Simulation summary

crystal & symmetry & theory & remark & E − E(P63cm) [meV/atom] \\
\hline
2H-BaMnO3 & P63/mmc & LDA+U & not the ground state; doubtful: it includes the strain energy of another functional's geometry & 0.880 \\